DFT results

When monoclinic InVO4 (space group C2/m) is calculated with RS-DDH, the theoretical widest gap near the Fermi level is 5.533 eV and the theoretical gap between filled and empty levels is 5.533 eV. We ran r2SCAN+SOC on ZrCu2Sn (10-10) (space group P63/mmc) (11.1 Å thick film) and found that its work function is 3.52 eV. When CoI2O6 (001) (space group P21) (9.3 Å thick film) is calculated with hybrid DFT (HSE06), the mean distance to the nearest neighbour is 1.818 Å, the distance between the film's outermost nuclei is 9.664 Å and the shortest distance between two atoms is 1.766 Å. We ran hybrid DFT (HSE06) on a lithium-for-copper substitution in Ti5CuSb2 (space group C2/c) (substituted fraction x = 1/4) and found that its substitution energy is 1.08 eV.